r²SCAN predicts that an O atom (bonded to 3 In and 1 Zn; 3.41 Å from the defect) at interstitial H (charge +1; as a hydroxyl; nearest metals Zn at 2.5 Å, Zn at 2.5 Å, Ga at 2.5 Å, In at 2.7 Å and In at 3.2 Å) in a-InGaZnO (In:Ga:Zn = 2:1:2) (remark: not checked against measurements; a learned potential made the glass; without the cell's charged background, about 0.2 eV higher per unit of positive charge; with the core hole its sign may differ) has an initial-state O 1s core-level shift (CLS) from the mean O binding energy in the defect-free film of 0.21 eV and an initial-state chemical shift of the O 1s XPS binding energy from the same atom's defect-free value of 0.31 eV.
HSE06+D3(BJ)//r2SCAN+rVV10 predicts that a 4-atom Ni cluster on bare GaN(10-10) (unreacted with the surface) (remark: the same calculation in r2SCAN+rVV10 missed its lab check) has an E$_{upright}$/heaped − E$_{flat}$ of 1.19 eV.